Compound, Symmetry, System, Method, Remark, Isotropic ¹³C hyperfine coupling a [MHz], Axial ¹³C hyperfine coupling b (A∥ = a + 2b) [MHz], Net spin on the atom (in its Voronoi cell) [electrons], Net s spin on the atom (in its PAW sphere) [electrons]
carbon, Fd3̄m, "defect pair of substitutional S and substitutional N, charge 0, spin 1/2, about Cs symmetry, nucleus: C with 4 C at 1.54 to 1.56 Å, 2.47 Å from the atom with the most spin, mean of 2 alike", DFT-HSE06, this charge is never the stable one, 51.0, 0.52, 0.024, 0.006